When MoTi (010) in Cmmm (film thickness 4.6 Å) is calculated with LDA, the density of states within about 0.2 eV of the Fermi level is 1.032 states/eV per atom.